{"compound": "Cu2GeSb", "space_group": "P-6m2", "method": "r²SCAN", "density [g/cm³]": 7.69, "energy above competing phases [meV/atom]": 92, "cohesive energy [eV/atom]": 3.46, "states at Fermi level [per eV per atom]": 0.35}
{"compound": "Cs3CuSnTe4", "space_group": "No. 19", "method": "r²SCAN", "density [g/cm³]": 4.75, "energy above competing phases [meV/atom]": 39, "cohesive energy [eV/atom]": 2.85}